Computed values

Al₂O₃ (amorphous, surface OH: 7.2 nm⁻²), band of the O-H stretch of OH bonded to Al and Hf (one mode per cell) at the reacting site after the step O-H* + HfCl4 → O-HfCl3* + HCl, 1.1 nm² per periodic cell by DFT (PBEsol) (remark: such values missed their lab check in r2SCAN+rVV10; one small patch, and a learned potential made the glass; other bonds also changed, which the equation doesn't show; the product may have lower forms) → harmonic wavenumber 3731 1/cm
carborundum (P6₃mc, no. 186), Cu_Si at an a-type edge threading dislocation, 4H, Burgers vector b = 1/3⟨11-20⟩, dislocation line ∥ [0001], (1-100) glide plane, most stable core found, one defect every 10.1 Å along the dislocation by r2SCAN meta-GGA → nearest-neighbour distance of Cu in the bulk, charge state -1 1.98 Å, net charge on the copper atom from Löwdin population analysis, for the bulk defect with total charge -1 1.12 e, Hirshfeld moment on the Cu atom in the bulk crystal (q = -1) 0.62 μ_B